Calculated properties

When a Pt_{Si} center in tetragonal HfSiO₄ in No. 141 is calculated with r2SCAN, the closest platinum–oxygen distance, charge state +1 is 1.85 Å, the platinum displacement from the lattice site in the +1 charge state is 0.02 Å, the closest platinum–oxygen distance, charge state 0 is 1.88 Å, the platinum displacement from the lattice site in the 0 charge state is 0.05 Å, the closest platinum–oxygen distance, charge state -1 is 1.93 Å and the platinum displacement from the lattice site in the -1 charge state is 0.00 Å.

When a Pt_{Zr} center in ordered Hf₀.₅Zr₀.₅O₂ in No. 2 (atomically ordered alloy) is calculated with r2SCAN, the closest platinum–oxygen distance, charge state -2 is 1.98 Å, the platinum displacement from the lattice site in the -2 charge state is 0.84 Å, the closest platinum–oxygen distance, charge state -4 is 1.93 Å and the platinum displacement from the lattice site in the -4 charge state is 1.39 Å.